DFT results

crystal	space group	method	formation energy from the elements [eV per atom]
YZrPd2	Amm2	DFT-PBEsol	-0.74